Calculated properties

Q: What does PBEsol give for PbSn₃Cs₄Sb₄ [No. 156]?
A: The frequency of the lowest Γ-point optical mode (negative values denote imaginary frequencies) is 31.54 cm-1.